Relaxed structures from a DFT study of interstitial Ta in Ga7AlAs8 (F-43m)

They can include metastable forms and reference structures, such as a clean host or a free molecule. Learned potentials proposed many of the starting structures, and made any amorphous part.

A periodic cell (Al4As32Ga28Ta, charge +3, atomic moments summing to 1.3 μB), relaxed in r2SCAN:
65
Lattice="0 11.3396 0 -11.3396 0 0 0 0 11.3396" pbc="T T T"
Ga -11.328 0.021 0.021
Al -5.65 0.017 0.022
Ga -8.524 2.818 0.048
Ga -2.838 2.832 0.006
Al -0.023 5.643 0.031
Ga -5.649 5.68 0.016
Ga -8.453 8.553 0.016
Ga -2.853 8.479 0.052
As -7.068 1.431 1.424
As -1.418 1.418 1.414
As -9.915 4.268 1.438
As -4.254 4.252 1.411
As -7.071 7.101 1.421
As -1.397 7.092 1.438
As -9.907 9.935 1.421
As -4.239 9.938 1.426
Ga -8.509 0.047 2.819
Ga -2.829 0.013 2.834
Ga -11.31 2.802 2.807
Ga -5.653 2.838 2.835
Ga -8.455 5.653 2.832
Ga -2.87 5.702 2.803
Ga -5.622 8.499 2.823
Ga -0.013 8.551 2.833
As -1.533 4.142 4.157
As -7.057 4.257 4.248
As -1.409 9.949 4.247
As -7.021 9.989 4.183
As -9.916 1.425 4.27
As -4.249 1.417 4.254
As -9.934 7.071 4.256
As -4.239 7.092 4.275
Ga -0.128 5.506 5.459
Ga -8.462 2.841 5.636
Ga -2.812 8.537 5.642
Ga -8.37 8.632 5.591
Ga -5.646 0.018 5.684
Al -0.015 0.017 5.655
Ga -2.869 2.798 5.718
Al -5.649 5.651 5.656
As -7.075 1.433 7.091
As -1.391 1.43 7.099
As -9.933 4.279 7.065
As -4.235 4.277 7.1
Ta -9.973 7.056 7.084
As -7.05 7.102 7.101
As -1.363 7.074 7.073
As -4.229 9.928 7.089
As -9.908 9.957 7.105
Ga -8.451 0.028 8.55
Ga -2.847 0.047 8.497
Ga -5.627 2.827 8.499
Ga -0.011 2.848 8.545
Ga -2.808 5.655 8.543
Ga -5.636 8.556 8.548
Ga -8.351 5.613 8.645
Ga -0.048 8.681 8.675
As -9.914 1.424 9.932
As -4.251 1.422 9.935
As -4.24 7.091 9.928
As -7.055 9.949 9.943
As -7.036 4.178 9.99
As -1.414 4.248 9.951
As -9.918 7.097 9.969
As -1.505 9.983 10.001

A periodic cell (Al4As32Ga28Ta, charge +1, atomic moments summing to 1.3 μB), relaxed in r2SCAN:
65
Lattice="0 11.3396 0 -11.3396 0 0 0 0 11.3396" pbc="T T T"
Al -0.007 5.644 0.007
As -4.258 4.238 1.321
As -7.166 1.343 1.38
As -1.403 1.409 1.404
As -9.903 4.251 1.417
As -7.086 7.098 1.401
As -1.396 7.115 1.396
As -9.929 9.912 1.418
As -4.251 9.927 1.417
Ga -5.736 2.74 2.648
Ga -2.816 0.002 2.817
Ga -11.296 2.791 2.808
Ga -8.475 5.68 2.824
Ga -2.761 5.731 2.776
Ga -5.684 8.51 2.819
Ga -11.328 8.508 2.852
Ga -8.537 11.298 2.878
As -4.241 1.423 4.241
Ta -4.215 4.242 4.218
As -1.303 4.24 4.249
As -9.912 1.411 4.271
As -7.038 4.273 4.265
As -9.902 7.085 4.252
As -4.308 7.127 4.306
As -7.079 9.915 4.26
As -1.417 9.926 4.251
Ga -5.674 0.005 5.674
Ga -8.477 2.829 5.675
Ga -2.641 2.756 5.731
Ga -11.308 5.688 5.697
Ga -8.517 8.523 5.676
Ga -2.819 8.509 5.683
Al -11.332 11.325 5.67
Al -5.776 5.816 5.773
As -4.269 4.277 7.04
As -7.088 1.405 7.087
As -9.907 4.247 7.087
As -1.4 7.097 7.085
As -9.926 9.929 7.092
As -4.258 9.916 7.08
As -1.383 1.346 7.162
As -7.177 7.134 7.176
Ga -11.319 2.841 8.512
Ga -5.675 2.829 8.477
Ga -2.823 5.68 8.476
Ga -11.332 8.508 8.51
Ga -5.675 8.521 8.517
Ga -8.505 11.337 8.506
Ga -2.879 11.303 8.538
Ga -8.553 5.654 8.556
As -9.922 1.412 9.921
As -4.27 1.416 9.917
As -7.083 4.248 9.91
As -1.419 4.251 9.905
As -4.251 7.083 9.904
As -7.092 9.928 9.925
As -1.419 9.914 9.928
As -9.953 7.085 9.954
Ga -8.513 2.841 11.317
Ga -2.811 2.8 11.308
Ga -5.694 5.687 11.314
Ga -8.51 8.508 11.332
Ga -2.852 8.508 11.329
Ga -11.334 11.331 11.333
Al -5.67 11.324 11.33

A periodic cell (Al4As32Ga28Ta, charge -1), relaxed in r2SCAN with forces of up to 0.14 eV/Å left:
65
Lattice="0 11.3396 0 -11.3396 0 0 0 0 11.3396" pbc="T T T"
Al -5.667 0.018 0.02
Al -0.027 5.652 0.027
As -4.205 4.227 1.318
As -7.149 1.39 1.407
As -1.383 1.402 1.384
As -9.905 4.258 1.419
As -7.079 7.086 1.393
As -1.425 7.101 1.426
As -9.931 9.907 1.43
As -4.258 9.9 1.402
Ga -5.69 2.714 2.736
Ga -11.294 2.788 2.818
Ga -8.465 5.681 2.838
Ga -2.783 5.664 2.785
Ga -5.674 8.474 2.842
Ga -2.763 11.269 2.764
Ga -11.329 8.482 2.87
Ga -8.519 11.297 2.875
As -4.15 1.304 4.15
Ta -4.229 4.153 4.232
As -1.316 4.225 4.207
As -9.897 1.408 4.271
As -7.05 4.396 4.344
As -9.903 7.075 4.258
As -4.312 7.074 4.313
As -7.079 9.903 4.256
As -1.402 9.9 4.26
Ga -5.621 0.003 5.62
Al -0.02 0.018 5.667
Ga -2.736 2.713 5.691
Ga -8.457 2.868 5.657
Ga -11.33 5.645 5.671
Ga -8.553 8.546 5.681
Ga -2.842 8.474 5.675
Al -5.82 5.855 5.819
As -7.045 1.421 7.046
As -4.344 4.399 7.05
As -9.905 4.253 7.089
As -1.391 7.087 7.079
As -4.255 9.904 7.079
As -9.947 9.968 7.095
As -1.406 1.389 7.15
As -7.205 7.217 7.204
Ga -8.475 0.029 8.476
Ga -11.322 2.854 8.508
Ga -5.655 2.869 8.456
Ga -2.837 5.682 8.465
Ga -11.337 8.513 8.507
Ga -2.873 11.297 8.521
Ga -8.551 5.676 8.552
Ga -5.68 8.547 8.552
As -9.907 1.422 9.908
As -4.27 1.408 9.898
As -7.088 4.253 9.906
As -1.419 4.258 9.906
As -4.257 7.075 9.904
As -1.428 9.907 9.933
As -7.094 9.966 9.948
As -9.965 7.089 9.965
Ga -2.818 2.788 11.296
Ga -8.508 2.854 11.323
Ga -5.671 5.646 11.331
Ga -8.506 8.512 11.338
Ga -2.868 8.481 11.33
Ga -11.319 11.327 11.321

A periodic cell (Al4As32Ga28Ta, charge +5), relaxed in r2SCAN with forces of up to 0.11 eV/Å left:
65
Lattice="0 11.3396 0 -11.3396 0 0 0 0 11.3396" pbc="T T T"
Ga -8.509 2.824 0.003
Ga -2.842 8.498 0.003
Al -5.697 11.309 0.009
As -7.127 1.377 1.401
As -1.417 1.397 1.416
As -9.898 4.281 1.388
As -4.267 4.25 1.415
As -7.109 7.096 1.449
As -1.386 7.107 1.386
As -9.911 9.896 1.45
As -4.291 9.879 1.401
Ga -11.132 2.828 2.838
Ga -5.874 2.831 2.836
Ga -8.508 5.666 2.844
Ga -2.839 5.875 2.839
Ga -0.003 8.498 2.843
Ga -2.836 11.134 2.837
Ta -2.848 2.819 2.85
Ga -5.678 8.494 2.852
Ga -8.513 11.329 2.851
As -9.911 7.097 4.237
As -7.113 9.894 4.243
As -9.914 1.368 4.3
As -4.278 1.388 4.277
As -7.128 4.265 4.292
As -1.414 4.252 4.269
As -4.299 7.092 4.301
As -1.4 9.879 4.292
Ga -8.512 2.813 5.681
Al -5.697 5.657 5.698
Ga -8.509 8.495 5.702
Ga -2.851 8.494 5.679
Al -0.008 11.308 5.698
Ga -11.193 5.813 5.825
Ga -5.821 11.181 5.822
Ga -2.836 2.831 5.874
As -7.111 1.419 7.113
As -1.4 1.377 7.127
As -9.911 4.217 7.11
As -4.291 4.265 7.128
As -7.094 7.077 7.095
As -1.447 7.096 7.11
As -9.928 9.91 7.093
As -4.243 9.894 7.115
Ga -5.679 2.814 8.512
Ga -0.002 2.823 8.51
Ga -8.508 5.687 8.509
Ga -2.843 5.666 8.508
Ga -11.317 8.498 8.51
Ga -5.703 8.495 8.511
Ga -8.511 11.3 8.511
Ga -2.85 11.328 8.513
As -9.909 1.428 9.91
As -4.299 1.367 9.915
As -7.109 4.217 9.912
As -1.388 4.28 9.898
As -9.924 7.08 9.925
As -4.237 7.097 9.911
As -7.093 9.911 9.929
As -1.448 9.896 9.912
Ga -2.838 2.828 11.133
Ga -5.824 5.812 11.195
Ga -11.192 11.18 11.194
Al -11.329 5.677 11.329
Ga -8.509 8.498 11.318

A periodic cell (Al4As32Ga28Ta, atomic moments summing to 0.6 μB), relaxed in r2SCAN with forces of up to 0.11 eV/Å left:
65
Lattice="0 11.3396 0 -11.3396 0 0 0 0 11.3396" pbc="T T T"
Al -0.01 5.649 0.02
Ga -5.672 5.662 0.001
As -7.206 1.355 1.346
As -1.381 1.408 1.402
As -4.246 4.209 1.371
As -9.9 4.257 1.42
As -7.074 7.092 1.408
As -1.425 7.106 1.399
As -9.932 9.902 1.419
As -4.264 9.921 1.404
Ga -5.743 2.696 2.644
Ga -11.283 2.795 2.82
Ga -8.454 5.669 2.836
Ga -2.755 5.715 2.821
Ga -5.672 8.5 2.835
Ga -0.001 8.492 2.844
Ga -2.817 11.329 2.779
Ga -8.528 11.289 2.868
As -4.273 1.399 4.121
As -1.269 4.263 4.223
As -9.899 7.085 4.246
As -1.424 9.924 4.242
As -9.897 1.404 4.271
Ta -4.163 4.184 4.277
As -6.999 4.26 4.264
As -4.291 7.115 4.312
As -7.074 9.915 4.26
Ga -5.642 0.024 5.636
Al -0.012 0.004 5.656
Ga -8.457 2.834 5.672
Ga -11.299 5.681 5.693
Ga -8.546 8.548 5.67
Ga -2.823 8.505 5.689
Ga -2.699 2.79 5.763
Al -5.743 5.813 5.797
As -7.059 1.41 7.081
As -1.407 1.366 7.143
As -9.893 4.249 7.093
As -4.319 4.377 7.118
As -1.392 7.095 7.089
As -7.195 7.154 7.141
As -4.258 9.92 7.078
As -9.946 9.955 7.089
Ga -8.495 0.007 8.489
Ga -11.334 2.849 8.498
Ga -5.662 2.84 8.493
Ga -2.818 5.699 8.503
Ga -11.329 8.51 8.511
Ga -5.682 8.511 8.502
Ga -2.878 11.3 8.537
Ga -8.528 5.663 8.555
As -9.939 1.409 9.892
As -4.266 1.405 9.924
As -7.081 4.244 9.925
As -1.42 4.25 9.92
As -4.26 7.086 9.912
As -7.096 9.922 9.915
As -1.424 9.908 9.93
As -9.95 7.081 9.954
Ga -8.55 2.847 11.292
Ga -2.82 2.792 11.325
Ga -8.505 8.501 11.335
Ga -2.873 8.507 11.329
Ga -11.331 11.325 11.327
Al -5.686 11.327 11.331

A periodic cell (Al4As32Ga28Ta, charge +2, atomic moments summing to 1.9 μB), relaxed in r2SCAN:
65
Lattice="0 11.3396 0 -11.3396 0 0 0 0 11.3396" pbc="T T T"
Ga -11.32 0.027 0.034
Al -5.656 0.01 0.017
Ga -8.52 2.821 0.036
Ga -2.83 2.837 0.005
Ga -5.639 5.685 0.034
Al -0.014 5.654 0.01
Ga -8.471 8.535 0.006
Ga -2.846 8.486 0.036
As -7.071 1.429 1.421
As -1.412 1.43 1.426
As -9.917 4.267 1.428
As -4.238 4.253 1.427
As -7.075 7.101 1.424
As -1.401 7.09 1.429
As -9.906 9.93 1.425
As -4.237 9.935 1.421
Ga -8.507 0.041 2.821
Ga -2.829 0.014 2.834
Ga -11.313 2.821 2.826
Ga -5.654 2.838 2.834
Ga -8.467 5.654 2.83
Ga -2.846 5.692 2.826
Ga -5.625 8.5 2.821
Ga -0.014 8.539 2.831
As -1.477 4.19 4.203
As -7.065 4.253 4.245
As -9.913 7.094 4.236
As -1.416 9.942 4.246
As -7 10.007 4.189
As -9.918 1.419 4.27
As -4.236 1.431 4.257
As -4.248 7.088 4.269
Ga -8.374 8.633 5.544
Ga -8.465 2.832 5.642
Ga -0.101 5.566 5.55
Ga -2.836 8.541 5.642
Ga -5.629 0.036 5.697
Al -0.015 0.005 5.66
Ga -2.846 2.821 5.709
Al -5.662 5.652 5.66
As -7.078 1.427 7.096
As -1.4 1.42 7.097
As -9.905 4.239 7.087
As -4.246 4.268 7.097
Ta -9.906 7.101 7.096
As -7.062 7.094 7.094
As -1.428 7.102 7.086
As -9.913 9.946 7.094
As -4.24 9.927 7.097
Ga -8.471 0.011 8.535
Ga -2.847 0.035 8.503
Ga -5.632 2.821 8.503
Ga -0.011 2.838 8.533
Ga -2.83 5.658 8.533
Ga -5.657 8.536 8.534
Ga -8.37 5.553 8.625
Ga -0.115 8.638 8.624
As -9.914 1.42 9.929
As -4.247 1.42 9.94
As -1.416 4.252 9.935
As -9.914 7.093 9.946
As -4.248 7.093 9.929
As -7.065 9.942 9.939
As -7.016 4.186 10.003
As -1.481 9.991 10.003

A periodic cell (Al4As32Ga28Ta, charge +4, atomic moments summing to 0.6 μB), relaxed in r2SCAN:
65
Lattice="0 11.3396 0 -11.3396 0 0 0 0 11.3396" pbc="T T T"
Al -5.684 11.322 0
As -1.41 1.345 1.409
As -7.119 1.384 1.396
As -9.899 4.28 1.387
As -4.318 4.256 1.408
As -7.097 7.099 1.432
As -1.386 7.107 1.387
As -9.907 9.91 1.433
As -4.283 9.886 1.397
Ga -11.174 2.839 2.827
Ga -5.857 2.847 2.82
Ta -2.831 2.835 2.833
Ga -8.499 5.67 2.833
Ga -2.825 5.831 2.828
Ga -11.337 8.508 2.833
Ga -5.675 8.499 2.845
Ga -2.82 11.148 2.82
Ga -8.505 11.331 2.844
As -9.895 7.112 4.223
As -7.094 9.911 4.243
As -9.912 1.386 4.281
As -4.271 1.397 4.269
As -7.12 4.271 4.282
As -1.407 4.258 4.321
As -4.28 7.092 4.281
As -1.396 9.886 4.283
Ga -8.506 2.823 5.675
Al -5.685 5.667 5.685
Ga -8.495 8.511 5.685
Ga -2.843 8.499 5.675
Al 0.001 11.321 5.684
Ga -11.194 5.813 5.786
Ga -5.753 11.251 5.756
Ga -2.82 2.847 5.857
As -7.096 1.424 7.096
As -1.395 1.385 7.118
As -9.907 4.234 7.098
As -4.282 4.271 7.119
As -7.084 7.09 7.084
As -1.431 7.1 7.099
As -9.916 9.922 7.084
As -4.241 9.909 7.097
Ga -11.337 2.834 8.499
Ga -5.674 2.823 8.506
Ga -8.498 5.694 8.499
Ga -2.832 5.669 8.499
Ga -11.31 8.508 8.5
Ga -5.686 8.511 8.496
Ga -8.496 11.32 8.496
Ga -2.843 11.332 8.506
As -9.893 1.444 9.895
As -4.28 1.386 9.913
As -7.095 4.235 9.908
As -1.386 4.28 9.901
As -9.916 7.088 9.917
As -4.222 7.113 9.894
As -7.084 9.922 9.918
As -1.432 9.909 9.906
Ga -2.825 2.838 11.174
Ga -5.782 5.813 11.195
Ga -11.194 11.222 11.194
Ga -8.498 2.835 11.337
Al -11.323 5.683 11.324
Ga -8.5 8.507 11.312
Ga -2.832 8.508 11.338

A periodic cell (Al4As32Ga28Ta, charge +5), relaxed in r2SCAN:
65
Lattice="0 11.3396 0 -11.3396 0 0 0 0 11.3396" pbc="T T T"
Ga -0.018 0.007 0.015
Ga -8.513 2.833 0.015
Ga -2.838 2.831 0.011
Ga -5.661 5.651 0.015
Ga -2.835 8.495 0.015
Al -5.558 0.109 0.113
Al -0.117 5.551 0.115
Ga -8.503 8.507 0.216
As -7.108 1.425 1.423
As -1.422 1.419 1.419
As -9.912 4.238 1.428
As -4.249 4.247 1.42
As -1.431 7.096 1.428
As -4.243 9.899 1.424
As -7.058 7.047 1.453
As -9.962 9.951 1.454
Ga -8.509 0.018 2.832
Ga -2.832 0.013 2.829
Ga -5.656 2.837 2.829
Ga -0.014 2.831 2.836
Ga -8.513 5.651 2.832
Ga -2.838 5.656 2.836
Ga -5.652 8.499 2.832
Ga -0.019 8.495 2.832
As -9.911 1.421 4.246
As -4.242 1.427 4.24
As -7.109 4.242 4.24
As -1.422 4.248 4.247
As -9.961 7.048 4.224
As -4.248 7.097 4.246
As -1.427 9.899 4.24
As -7.044 9.964 4.212
Ga -8.498 8.511 5.437
Ga -5.648 0.021 5.644
Al -0.118 0.11 5.555
Ga -8.509 2.835 5.649
Al -5.559 5.553 5.557
Ga -2.835 8.5 5.649
Ga -2.832 2.837 5.653
Ga -0.018 5.652 5.659
As -7.043 1.453 7.041
As -4.216 9.965 7.041
As -1.426 1.425 7.106
As -9.962 4.213 7.054
As -4.244 4.243 7.106
As -1.457 7.047 7.055
As -7.086 7.076 7.081
As -9.933 9.922 7.082
Ga -2.835 0.017 8.506
Ga -8.501 0.227 8.493
Ga -5.652 2.835 8.507
Ga -0.018 2.834 8.51
Ga -8.502 5.448 8.5
Ga -2.835 5.651 8.511
Ta -8.513 8.494 8.512
Ga -5.441 8.51 8.495
Ga -0.221 8.508 8.499
As -4.248 1.421 9.908
As -1.43 4.238 9.909
As -9.942 7.067 9.937
As -7.085 9.924 9.929
As -9.961 1.442 9.958
As -7.057 4.213 9.96
As -4.227 7.048 9.957
As -1.458 9.952 9.959

A periodic cell (Al4As32Ga28Ta, charge +5), relaxed in r2SCAN:
65
Lattice="0 11.3396 0 -11.3396 0 0 0 0 11.3396" pbc="T T T"
Al -11.337 5.662 -0.001
Al -5.671 11.334 -0.001
As -7.116 1.388 1.39
As -1.396 1.401 1.441
As -9.945 4.218 1.392
As -4.238 4.233 1.401
As -7.097 7.097 1.402
As -1.383 7.125 1.379
As -9.934 9.939 1.439
As -4.208 9.948 1.379
Ga -8.508 0.004 2.839
Ga -2.825 0 2.834
Ga -5.658 2.634 2.829
Ga -11.33 2.826 2.841
Ga -8.698 5.678 2.828
Ta -5.671 5.661 2.824
Ga -2.622 5.673 2.827
Ga -11.334 8.51 2.834
Ga -5.661 8.713 2.829
As -9.938 1.395 4.239
As -1.398 9.936 4.227
As -4.218 1.384 4.287
As -7.099 4.234 4.263
As -1.392 4.215 4.283
As -9.951 7.114 4.287
As -4.25 7.084 4.262
As -7.12 9.942 4.284
Ga -2.826 2.824 5.688
Ga -11.336 5.66 5.673
Ga -8.512 8.508 5.688
Ga -5.673 11.337 5.672
Al 0 11.332 5.69
Ga -8.649 2.686 5.816
Ga -2.682 8.653 5.814
Al -5.671 5.663 5.85
As -7.065 1.398 7.103
As -1.413 1.416 7.083
As -4.226 4.222 7.113
As -9.936 4.269 7.104
As -7.112 7.109 7.113
As -1.397 7.06 7.101
As -9.916 9.921 7.085
As -4.273 9.938 7.103
Ga -8.523 -0.001 8.501
Ga -2.808 0.007 8.501
Ga -11.337 2.81 8.502
Ga -5.664 2.827 8.5
Ga -8.507 5.671 8.501
Ga -2.828 5.662 8.498
Ga -11.327 8.524 8.499
Ga -5.672 8.506 8.499
As -9.916 1.418 9.923
As -4.278 1.394 9.907
As -7.116 4.218 9.893
As -1.394 4.273 9.899
As -9.94 7.057 9.907
As -4.208 7.125 9.89
As -7.061 9.941 9.899
As -1.404 9.928 9.911
Ga -5.66 5.673 11.122
Ga -2.677 2.682 11.177
Ga -8.653 8.658 11.175
Ga -11.333 0.003 11.315
Ga -8.51 2.824 11.333
Ga -2.807 8.524 11.318

A periodic cell (Al4As32Ga28Ta, charge +4, atomic moments summing to 0.6 μB), relaxed in r2SCAN with forces of up to 0.12 eV/Å left:
65
Lattice="0 11.3396 0 -11.3396 0 0 0 0 11.3396" pbc="T T T"
Al -5.665 0.015 0.038
Ga -0.007 0.008 0.03
Ga -8.501 2.836 0.038
Ga -5.674 5.669 0.028
Ga -2.839 8.518 0.034
Ga -2.919 2.767 0.117
Ga -8.362 8.659 0.135
Al -11.334 5.685 0.196
As -7.085 1.428 1.437
As -1.405 1.418 1.449
As -7.076 7.081 1.448
As -9.941 9.942 1.45
As -4.248 9.933 1.433
As -9.905 4.23 1.467
As -4.267 4.276 1.454
As -1.449 7.114 1.468
Ga -8.491 0.02 2.849
Ga -2.848 0.015 2.843
Ga -5.668 2.831 2.848
Ga -8.504 5.675 2.845
Ga -5.661 8.534 2.848
Ga -0.006 8.513 2.85
Ga 0.001 2.831 2.857
Ga -2.846 5.68 2.858
As -7.058 4.298 4.245
As -9.888 7.129 4.249
As -1.387 9.963 4.244
As -9.942 1.412 4.27
As -4.25 1.429 4.267
As -1.44 4.237 4.254
As -4.27 7.078 4.265
As -7.08 9.943 4.259
Ga -8.359 2.734 5.538
Ga -11.33 5.689 5.52
Ga -2.957 8.666 5.535
Ga -5.666 0.016 5.666
Al -0.004 0.011 5.698
Ga -2.844 2.836 5.682
Al -5.67 5.679 5.698
Ga -8.486 8.538 5.67
As -7.073 1.42 7.123
As -1.454 1.399 7.089
As -9.916 4.195 7.096
As -4.281 4.228 7.088
As -7.073 7.131 7.079
As -1.485 7.109 7.086
As -4.266 9.948 7.125
As -9.891 9.951 7.08
Ga -8.5 0.014 8.521
Ga -2.846 0.013 8.537
Ga -11.326 2.654 8.516
Ga -5.665 2.834 8.539
Ga -8.351 5.694 8.518
Ga -3.032 5.723 8.491
Ta -0.002 5.68 8.51
Ga -5.671 8.519 8.524
Ga -11.328 8.669 8.516
As -4.26 1.42 9.944
As -1.438 4.244 9.946
As -7.061 9.962 9.914
As -9.896 1.393 9.977
As -7.077 4.237 9.965
As -9.926 7.095 10.019
As -4.29 7.125 9.98
As -1.438 9.945 9.965

A periodic cell (Al4As32Ga28Ta, charge +3, atomic moments summing to 1.3 μB), relaxed in r2SCAN:
65
Lattice="0 11.3396 0 -11.3396 0 0 0 0 11.3396" pbc="T T T"
Al -5.698 11.305 0.029
As -7.098 1.413 1.418
As -1.403 1.387 1.433
As -9.921 4.245 1.414
As -4.277 4.26 1.43
As -7.083 7.085 1.412
As -1.419 7.085 1.413
As -9.915 9.92 1.408
As -4.251 9.906 1.419
Ta -1.456 4.205 1.533
Ga -11.307 8.515 2.85
Ga -5.697 8.526 2.83
Ga -8.48 11.309 2.828
Ga -11.123 2.633 2.905
Ga -5.685 2.789 2.86
Ga -8.494 5.698 2.852
Ga -3.037 5.883 2.894
Ga -2.878 11.32 2.86
As -7.089 4.246 4.236
As -1.422 4.242 4.196
As -1.42 9.916 4.236
As -4.268 1.398 4.264
As -9.913 7.095 4.252
As -7.088 9.918 4.265
As -9.837 1.32 4.372
As -4.346 7.163 4.37
Ga -2.857 2.806 5.663
Ga -8.456 2.852 5.705
Al -5.712 5.63 5.708
Ga -11.315 5.689 5.655
Ga -8.501 8.505 5.674
Ga -2.811 8.54 5.702
Ga -5.676 11.328 5.68
Al -0.034 11.293 5.707
As -7.073 1.408 7.1
As -1.418 1.424 7.087
As -4.241 4.244 7.087
As -9.925 4.253 7.078
As -7.088 7.093 7.084
As -1.409 7.077 7.08
As -9.914 9.915 7.086
As -4.253 9.929 7.095
Ga -11.306 2.808 8.489
Ga -5.678 2.841 8.493
Ga -8.492 5.674 8.483
Ga -2.86 5.697 8.489
Ga -11.332 8.513 8.487
Ga -5.674 8.51 8.491
Ga -8.495 11.328 8.492
Ga -2.826 11.328 8.489
As -4.317 1.348 9.889
As -9.909 1.405 9.901
As -7.09 4.255 9.917
As -1.396 4.269 9.914
As -9.861 7.143 9.88
As -4.259 7.097 9.904
As -7.075 9.927 9.906
As -1.408 9.922 9.917
Ga -2.914 2.741 11.187
Al -11.245 5.757 11.239
Ga -8.493 2.802 11.302
Ga -5.681 5.704 11.299
Ga -8.468 8.531 11.336
Ga -2.858 8.515 11.302
Ga -11.296 11.327 11.301

A periodic cell (Al4As32Ga28Ta, charge +2, atomic moments summing to 1.9 μB), relaxed in r2SCAN:
65
Lattice="0 11.3396 0 -11.3396 0 0 0 0 11.3396" pbc="T T T"
Al -11.335 5.684 0.012
As -7.088 1.403 1.392
Ta -4.234 1.447 1.434
As -1.393 1.423 1.415
As -9.927 4.247 1.406
As -4.256 4.284 1.416
As -7.098 7.091 1.413
As -1.431 7.092 1.409
As -9.927 9.924 1.414
As -4.272 9.93 1.393
Ga -8.539 5.689 2.813
Ga -11.33 8.487 2.815
Ga -5.695 8.505 2.848
Ga -11.329 2.863 2.858
Ga -2.816 5.687 2.858
Ga -8.509 11.321 2.85
Ga -5.788 2.967 2.951
Ga -2.711 11.235 2.951
As -9.94 1.402 4.247
As -9.932 7.089 4.248
As -4.276 7.077 4.247
As -4.253 1.427 4.281
As -7.178 4.304 4.317
As -1.41 4.266 4.258
As -1.378 9.843 4.318
As -7.099 9.915 4.259
Al 0 0.001 5.687
Ga -8.546 2.799 5.689
Ga -2.811 2.869 5.679
Al -5.679 5.679 5.687
Ga 0 5.679 5.67
Ga -8.516 8.498 5.667
Ga -2.883 8.474 5.69
Ga -5.7 11.32 5.677
As -7.096 1.413 7.092
As -1.43 1.416 7.083
As -4.265 4.248 7.084
As -9.928 4.257 7.08
As -7.102 7.085 7.077
As -1.424 7.091 7.079
As -9.936 9.912 7.073
As -4.264 9.928 7.092
Ga -11.325 2.82 8.472
Ga -5.696 2.851 8.502
Ga -8.515 5.678 8.493
Ga -2.869 5.701 8.472
Ga -5.677 8.482 8.478
Ga 0.001 8.499 8.493
Ga -8.541 11.335 8.477
Ga -2.823 11.322 8.503
As -1.362 4.325 9.837
As -9.926 1.419 9.916
As -4.289 1.388 9.93
As -7.1 4.265 9.907
As -9.944 7.072 9.912
As -4.264 7.093 9.923
As -7.173 9.845 9.853
As -1.41 9.917 9.909
Ga -2.719 2.956 11.208
Al -5.798 11.214 11.225
Ga -8.508 2.855 11.308
Ga -5.703 5.682 11.315
Ga -8.548 8.473 11.338
Ga -2.821 8.508 11.309
Ga -11.332 11.318 11.313

A periodic cell (Al4As32Ga28Ta, charge +1, atomic moments summing to 1.3 μB), relaxed in r2SCAN:
65
Lattice="0 11.3396 0 -11.3396 0 0 0 0 11.3396" pbc="T T T"
Ga -2.851 8.458 0.002
Ta -9.89 1.433 1.38
As -6.993 1.384 1.411
As -1.383 1.427 1.384
As -4.23 4.241 1.386
As -9.931 4.327 1.409
As -7.077 7.098 1.393
As -1.4 7.081 1.398
As -9.898 9.931 1.387
As -4.226 9.92 1.392
Ga -5.642 2.847 2.831
Ga -8.475 5.682 2.832
Ga -2.841 5.684 2.802
Ga -5.63 8.492 2.802
Ga 0 8.511 2.817
Ga -2.802 11.329 2.812
Ga -0.08 3.007 2.895
Ga -8.32 11.231 2.89
As -9.914 1.406 4.203
As -4.239 1.403 4.22
As -7.063 4.259 4.225
As -9.923 7.08 4.222
As -4.249 7.074 4.235
As -1.411 9.912 4.23
As -1.484 4.296 4.307
As -7.028 9.835 4.308
Ga -8.484 2.839 5.612
Ga -2.832 8.5 5.637
Al 0.001 11.325 5.626
Ga -2.861 2.792 5.674
Ga -11.327 5.685 5.666
Al -5.659 5.66 5.654
Ga -8.524 8.451 5.675
Ga -5.638 11.338 5.66
As -7.075 1.416 7.042
As -1.405 1.403 7.049
As -9.907 4.246 7.045
As -9.916 9.914 7.042
As -4.249 4.245 7.069
As -7.073 7.067 7.074
As -1.418 7.089 7.061
As -4.242 9.909 7.065
Ga -0.016 2.848 8.444
Ga -8.472 11.303 8.437
Ga -2.838 0.004 8.46
Ga -5.654 2.816 8.472
Ga -8.512 5.672 8.475
Ga -2.83 5.667 8.473
Ga -11.321 8.491 8.456
Ga -5.662 8.497 8.479
As -9.927 1.39 9.796
As -4.241 1.405 9.898
As -7.051 4.273 9.874
As -1.404 4.257 9.877
As -9.923 7.085 9.898
As -4.254 7.07 9.893
As -1.476 9.847 9.853
As -7.068 9.923 9.882
Ga -0.064 11.257 11.14
Ga -8.432 2.874 11.23
Ga -2.811 2.841 11.283
Ga -5.654 5.673 11.336
Al -0.014 5.673 11.3
Ga -8.48 8.508 11.284
Al -5.642 11.306 11.302
